Formula, Symmetry, System, Functional, Remark, Energy of substitution [eV]
AlCo2Ni, "P4/mmm, #123", "Cd-for-Al substitution, 1/8 substitution", PET-OMat-S (machine-learned potential), -, 2.44
Si-III, -, "C on a lattice site, 1/64 substitution", DFT-LDA, doubtful: it includes the strain energy of another functional's geometry, 1.32
FeSi-type RuSi, P213, "Li substituting for Si, 1 in 16", r2SCAN meta-GGA, doubtful, 1.45
AuSn3Sr2Zn4, "C222, #21", "Co-for-Zn substitution (site 2 of 3), 1/12 substitution", HSE06 hybrid DFT, -, 0.12
Sc2S3, Fddd, "V substituting for Sc (site 1 of 2), 1 in 16", HSE06 hybrid DFT, -, 2.13
L12 Pd3Sn, "Pm-3m, #221", "Ru-for-Sn substitution, 1/8 substitution", PET-OMat-S+D3(BJ) (machine-learned potential), -, 3.48
O3SnTi, "P-1, #2", "Bi-for-Sn substitution, 1/6 substitution", r2SCAN meta-GGA, -, 1.74
SeTeW, "Pmmn, #59", "Bi-for-Se substitution, 1/8 substitution", r2SCAN+rVV10, -, 2.35
Al6As3InP4, "R3m, #160", "Ge-for-P substitution (site 3 of 4), 1/12 substitution", DFT (PBEsol), doubtful: it relaxed to a cell whose proportions differ from the given one's by over 8%, 1.93
Ba3CaFe2O9, "P-3m1, #164", "In-for-Fe substitution, 1/4 substitution", SCAN+rVV10, doubtful: it includes the strain energy of another functional's geometry, 2.13
C2NSe3Zr6, "C2/m, #12", "P-for-Se substitution (site 1 of 2), 1/9 substitution", HSE06 hybrid DFT, -, 0.17
IrO2, Pa-3, "As substituting for O, 1 in 16", optB86b-vdW, doubtful: it includes the strain energy of another functional's geometry, 3.57
MoNi4Pt, "F-43m, #216", "Co-for-Ni substitution, 1/16 substitution", HSE06 hybrid DFT, -, 0.62
AuSbSn, "R3, #146", "Pt-for-Au substitution (site 1 of 3), 1/12 substitution", r2SCAN-L, doubtful: it includes the strain energy of another functional's geometry, -0.83
BaMg2Si2, "I4/mmm, #139", "La-for-Ba substitution, 1/5 substitution", DFT (PBEsol), -, -0.20
Ca3Cu2P4Zn2, "P-3m1, #164", "Si-for-P substitution (3-fold site), 1/12 substitution", HSE06 hybrid DFT, doubtful: it includes the strain energy of another functional's geometry, 1.88
Cd2HgS3, P1, "Cu substituting for Cd (site 2 of 3), 1 in 12", DFT-LDA, doubtful: it includes the strain energy of another functional's geometry, 1.18
IrTiZr, "C2/m, #12", "Y-for-Zr substitution, 1/12 substitution", MACE-MPA-0 (machine-learned potential), -, 0.59
Ag3Ca2Sc, "P4/mmm, #123", "In-for-Ag substitution (14-fold site), 1/12 substitution", r2SCAN+D3(BJ)-ATM, -, -0.44
Cd2Hg4ZnTe7, Cm, "Sb substituting for Te (site 4 of 7), 1 in 21", r2SCAN meta-GGA, -, 1.62
GePt2Y, "Pnma, #62", "In-for-Ge substitution, 1/8 substitution", r2SCAN-L, doubtful: it includes the strain energy of another functional's geometry, 0.54
Pd7Pt5, "Cm, #8", "Ag-for-Pd substitution (site 4 of 7), 1/21 substitution", PET-OMat-S (machine-learned potential), -, 0.20
Al2Na2SSe3, "C2, #5", "Br-for-S substitution, 1/6 substitution", r2SCAN meta-GGA, doubtful, 2.30
S5Sn3Te3Zr, "P3m1, #156", "I-for-S substitution (site 1 of 5), 1/15 substitution", rVV10, -, -0.12